Formula; Space group; Case; Method; Surface formation energy [J m-2]
Ir4CuAl5; P4/mmm, no. 123; (1 1 0) facet, 6.3 Å film; DFT (PBEsol); 2.04